* (100) Zr₆O₁₁ surface (space group Pmm2, no. 25), terminated by ZrO₂ (out of Zr₃O₆) over Zr₃O₅, from the bulk band edges: r2SCAN meta-GGA ionization energy 3.23 eV
* (201̄) CuC₄N₂H₄Cl₂ surface (space group C2/m, no. 12), terminated by 2 H over 2 C, from the bulk band edges: r2SCAN+rVV10 ionization energy 6.14 eV
* CdZn3Se4 (space group Amm2), (001) surface, ending in half a plane of Zn over Se, from the bulk band edges: HSE06 hybrid DFT ionization energy 5.93 eV
* (100) LuBiO₃ surface (space group Pnma, no. 62), terminated by 2 O over BiO, 2 Lu, BiO, 2 O, 2 O and BiO, from the bulk band edges: r2SCAN meta-GGA ionization energy 6.01 eV